Na₂HgSe₂ (I4/mmm, tetragonal), (100) surface, 10.6 Å thick / DFT-r2SCAN / surface energy: 0.41 J/m2
MgAgCu₂ (I4/mmm, tetragonal), (100) surface, 7.7 Å thick / r2SCAN+SOC / surface energy: 1.16 J/m2
Ti₃MoRh₂ (P4/mmm, tetragonal), (110) surface, 6.6 Å thick / DFT-PBEsol / surface energy: 2.38 J/m2
K₃CrH₆ (Fm-3m, cubic), (110) surface, 8.9 Å thick / r2SCAN+rVV10 (remark: doubtful: it includes the strain energy of another functional's geometry) / surface energy: 0.50 J/m2
Y₃Pd₂ (P4/mbm, tetragonal), (100) surface, 3.8 Å thick / SevenNet-l3i5 (machine-learned potential) / surface energy: 0.88 J/m2
Sc₂NiGa (P4/mmm, tetragonal), (110) surface, 4.5 Å thick / r2SCAN+rVV10 / surface energy: 1.57 J/m2
Sc4FeCo3 (I4/mmm), (100) surface, 10.8 Å film / DFT-HSE06 (remark: doubtful: it includes the strain energy of another functional's geometry) / surface energy: 0.26 J/m2
Ba₅Ag (P4/mmm, tetragonal), (101) surface, 8.1 Å thick / HISS (remark: doubtful: it includes the strain energy of another functional's geometry) / surface energy: 0.38 J/m2